compound; space group; case; method; remark; result
gas-phase dissociative ionization e⁻ + B(SMe)3 → B(SMe)2⁺ + SMe + 2 e⁻; -; -; r2SCAN-D4//ωB97X-D3(BJ); not checked against measurements; thermodynamic energy threshold E_thr at 0 K 10.48 eV
gas-phase dissociative ionization e⁻ + Co(CO)(NO)(CNMe) → Co(NO)(CNMe) + CO⁺ + 2 e⁻; -; CNMe: methyl isocyanide; ωB97M-V//ωB97X-D3(BJ); "not checked against measurements; spin-contaminated"; thermodynamic energy threshold E_thr at 0 K 15.42 eV
vapor-phase CH3OH addition to CrO2Cl2 producing CrO(CH3O)(OH)Cl2; -; -; ωB97M-V//ωB97X-D3(BJ); not checked against measurements; enthalpy barrier at 298 K with respect to the free reactants on the singlet potential energy surface 134.1 kJ/mol
Ca3Al2Ge2; Immm; r2SCAN structure, axes a < b < c; r2SCAN + Boltzmann transport with a constant relaxation time; "this method missed its lab check on Hall coefficients for a constant mean free path; a component's sign depends on the scattering that is assumed; so anisotropic that a polycrystal's value can lie far from the mean"; "ordinary Hall coefficient R0 at 295 K in a weak field parallel to a (negative for electron-like carriers) 3.16 ×10⁻¹⁰ m³/C; weak-field ordinary Hall coefficient at 295 K with the magnetic field along the b axis -0.870 ×10⁻¹⁰ m³/C; low-field ordinary Hall coefficient RH at 295 K for B ∥ c 4.68 ×10⁻¹⁰ m³/C; ordinary Hall effect (OHE) coefficient averaged over orientations at 295 K (weak field, negative for electrons) 2.32 ×10⁻¹⁰ m³/C"
CHNH2* dissociation to NH2* + CH* on β-Mo2N(001) (Mo/N termination); -; -; harmonic transition-state theory on optB88-vdW//rev-vdW-DF2; the same calculation in rev-vdW-DF2 missed its lab check on barriers; "log10 of the rate constant of the forward reaction in s⁻¹ at 200 °C 8.5; log10 of the rate constant of the forward reaction in s⁻¹ at 300 °C 9.4; log10 of the rate constant of the forward reaction in s⁻¹ at 400 °C 10.0; lg(k_rev/s⁻¹) at 300 °C, site-normalised, unit coverages -2.1"
clean RuAl(110); -; "surface Ru atom (bonded to 6 Al and 4 Ru, and to 2 O and Ru of the adsorbate; 0.1 Å above the adsorbate-free surface's top heavy atom; one of 2 alike) beside intact adsorbed RuO4, adsorbed at a surface density of 1.00 × 10¹⁴ per cm²"; PBEsol ΔSCF on r2SCAN+rVV10 geometries; "its lab check passed, but had no case like this; partly dissociated, with a bond stretched by over 18%; at best metastable, as a reacted form is lower"; Ru 3d5/2 BE shift from the substrate signal 0.75 eV
Dy-substituted m-phase Hf0.5Zr0.5O2 (P21/c) with a Dy cation fraction of 18.8% and a compensating O-vacancy fraction of 4.69%; -; zero pressure, one Hf13Zr13Dy6O61 SQS; GGA-PBEsol; -; "mean strain-clamped static permittivity, electronic plus ionic 18.6; lowest eigenvalue of the clamped static dielectric tensor 16.4; intermediate principal value of the clamped static dielectric tensor 19.1; largest principal static dielectric constant at fixed strain 20.2"
a-HfO2 with an OH site density of 6.7 sites/nm²; -; "reaction O-H* + HfCp2Cl2 → O-Hf(C5H5)2Cl* + HCl (HfCp2Cl2 = dichlorobis(cyclopentadienyl)hafnium) at a full inhibitor layer of (dimethylamino)trimethylsilane (bound by SiMe3(NMe2) + H* → SiC3H9* + C2H7N; 2.5 per nm²), supercell area of 1.19 nm²"; optB88-vdW//r2SCAN+rVV10; "not checked against measurements; one patch of a glass that a learned potential made"; "apparent activation energy relative to the separated reactants 0.84 eV; energy barrier with respect to the adsorbed state 1.88 eV; transition-state destabilization by the inhibitor (positive if raised), inhibited minus uninhibited surface at their respective best sites 1.52 eV; ΔE_rxn (separated reactants → separated products) 1.40 eV"
cassiterite (SnO2); -; chlorine hopping between interstitial positions, path: the lowest for long-range travel along one line, charge +1; HSE; "a rival form or path lies close; not checked against measurements"; "lowest eigenvalue of the saddle-point elastic dipole tensor relative to the orientation-averaged ground state (positive for lattice expansion) -15.7 eV; intermediate principal component of the activation elastic dipole, saddle point minus orientation-averaged ground state (positive if it expands the crystal) -9.5 eV; ΔP_max, largest principal elastic dipole of the transition state after subtracting the orientation-averaged ground-state dipole (positive for dilatation of the crystal) 19.2 eV"
gas-phase ion-pair formation e⁻ + SnMe3(O2CH) → SnMe3⁺ + O2CH⁻ + e⁻; -; -; ωB97M-V//ωB97X-D3(BJ); not checked against measurements; thermodynamic energy threshold E_thr at 0 K 7.13 eV
GaN; P63mc; ordered alloy with Cd on 1 of 8 Ga sites, wurtzite structure, neutral Ga7CdN8 cell of symmetry P3m1, in shear on (10-10) along [-12-10], other stresses relaxed; RPBE; -; "true shear stress τ at γ = 1.4% 0.99 GPa; true shear stress τ at γ = 3.5% 2.47 GPa; true shear stress τ at γ = 7% 4.92 GPa; true shear stress τ at γ = 10.5% 7.33 GPa; true shear stress τ at γ = 14% 9.62 GPa; true shear stress τ at γ = 17.5% 11.7 GPa"
bare W(110); -; "HfCl4 adsorbed on a full inhibitor layer of trichloro(propyl)silane (bound by Si(nPr)Cl3 → SiC3H7* + 3 Cl*; 1.3 per nm²), less one molecule per cell,, 1.48 nm² cell, gas at 10 Pa"; transition-state theory on rev-vdW-DF2//r2SCAN+rVV10; "not checked against measurements; with estimated vibrations"; log10 of the equilibrium fractional coverage by the intact molecule at 250 °C, ignoring reactions 0.0
adlayer of EtCp on Al/Ir-terminated IrAl(110); -; A = 1.79 nm²; optB88-vdW//rev-vdW-DF2; "not checked against measurements; a forced packing, past saturation"; adsorbate formation energy averaged over the layer, 4.5 nm⁻², with chemical potentials set by CH4(g) and H2(g) 6.73 eV
isolated Sr atom on suspended graphene with a 555-777 reconstructed double vacancy; -; -; r2SCAN+rVV10; this method missed its lab check; "binding energy at the most stable site, relative to the free atom (positive = bound) 3.38 eV; ΔETS for atom permeation, referenced to the gas-phase atom 6.46 eV; energy at the most stable site relative to bulk Sr -1.40 eV; ETS for penetration vs. bulk Sr 8.44 eV; energy at the most stable site relative to an adatom on the pristine sheet -2.12 eV; energy change from an adatom on the pristine sheet to the transition state for crossing the sheet 7.72 eV"
substitutional B atom in the top layer of Rh(100); -; off-site relaxation of B; rev-vdW-DF2; this method missed its lab check on pure metals; "substitution energy E_sub with BH3 gas minus 3/2 H2 as the B reservoir and solid Rh as the Rh reservoir -1.14 eV; energy of the impurity at this site relative to the same kind of site 3.7 Å deep (negative means more stable here) -1.35 eV"
clean (0001) surface of ruthenium; -; "(2,4-dimethylpentadienyl)(ethylcyclopentadienyl)ruthenium adsorbed on a full inhibitor layer of pyridine (bound by pyridine → pyridine*; 2.5 per nm²), in-plane cell area 1.57 nm², pressure of the gas 10 Pa"; transition-state theory on rev-vdW-DF2//r2SCAN+rVV10; "not checked against measurements; with estimated vibrations"; log10 of the equilibrium fractional coverage by the intact molecule at 250 °C, ignoring reactions -8.7
Pca2₁ HfO2 with 6.25% C on the cation sites; -; 0 GPa, Hf30C2O64 quasirandom supercell, single configuration, single domain, 1-axis on the long axis, 3-axis on the polarization vector as defined from cubic fluorite; DFT-LDA; not checked against measurements; "elastic constant C44 81 GPa; elastic constant C55 84 GPa; elastic constant C66 117 GPa"
amorphous 5:1:6 indium-gallium-zinc oxide; -; "In atom (bonded to 5 O; 4.00 Å from the defect) at an O vacancy holding one H (charge -1; as H on metal; the missing O was bonded to 3 In; nearest metals In at 1.9 Å, In at 2.2 Å, In at 2.4 Å, In at 2.5 Å and Ga at 3.6 Å)"; r²SCAN; "not checked against measurements; a learned potential made the glass; it may ionize in a larger cell; metals trap two of the electrons, and in HSE06 such forms are almost never as stable as charge +1; includes a lasting rearrangement of the glass; without the cell's charged background, about 0.2 eV higher per unit of positive charge; with the core hole its sign may differ"; "In 1s BE shift (initial state only) vs. mean In BE of the defect-free film 0.59 eV; initial-state ΔBE(In 1s) vs. the same atom without the defect 0.08 eV"
the reaction 3 Ir(CH2CHCH2)3(g) + 5/3 Si3H8(g) → Ir3Si5(s) + 9 CH3CHCH2(g) + 13/6 H2(g); -; -; rev-vdW-DF2; this method missed its lab check, putting depositions too far uphill; "electronic contribution to the reaction energy -12.86 eV; ΔrG at 200 °C, pi = 1 bar for every gas -17.25 eV; ΔrG at 300 °C, pi = 1 bar for every gas -18.23 eV; ΔrG at 400 °C, pi = 1 bar for every gas -19.19 eV"
an isolated pair of neutral N and Sn atoms; -; lowest electronic state found, classical scattering by the repulsive part of the potential, Sn striking N at rest, by laboratory energy; scalar-relativistic r2SCAN; not checked against measurements; "stopping cross section due to elastic nuclear collisions at 948 eV 524 eV Å²; stopping cross section due to elastic nuclear collisions at 2843 eV 907 eV Å²; stopping cross section due to elastic nuclear collisions at 9475 eV 1480 eV Å²; stopping cross section due to elastic nuclear collisions at 28425 eV 1980 eV Å²"
an extra Pd atom in amorphous WN; -; relaxed from the largest voids, mean over sites; PBEsol on r2SCAN geometries; "not checked against measurements; a learned potential made the glass; the glass settled further at some sites"; heat of solution relative to bulk Pd 0.54 eV
GaO + Br channel of gas-phase GaOBr dissociation; -; -; CCSD(T)//ωB97X-D3(BJ); not checked against measurements; energy required to break the bond at T = 0 K 3.19 eV
otherwise clean Si0.75Ge0.25 (001) surface with its 2×1 reconstruction; -; reaction H* + H* → H2(g) (recombinative desorption) at the two atoms of one dimer (Si-H and Si-H), surface supercell of 2.41 nm²; RPBE//r2SCAN+rVV10; "r2SCAN+rVV10 missed its lab check on barriers; one random arrangement of the alloy"; "reaction barrier 2.30 eV; ΔE‡_rev (adsorbed products) 0.67 eV"
(Nb, N)-codoped Pbcn Hf0.5Zr0.5O2 with 6.25% of the cations replaced by Nb and 3.12% of the anions by N; -; zero pressure, one Hf15Zr15Nb2O62N2 SQS; r²SCAN; not checked against measurements; ΔE relative to the polar Pca2_1 phase 33.8 meV per formula unit